Calculated properties

Formula, Case, Theory, Remark, Shortest bond length Mo-O [Å], Longest bond length Mo-O [Å], Shortest bond length Mo-Mo [Å], Longest bond length Mo-Mo [Å], Bond length Mo-Br (to the adsorbate) [Å]
0.5 ML O(3-fold hollow)/Mo(110)-(2×1), "surface Mo atom (bonded to 2 O and 10 Mo, and to Br of the adsorbate; 1.1 Å below the adsorbate-free surface's top heavy atom) beside reacted HBr (split into Br (on Mo) and H (on Mo)), surface concentration Γ = 0.89 nm⁻²", r2SCAN+rVV10, other products may be lower, 2.06, 2.08, 2.67, 3.17, 2.73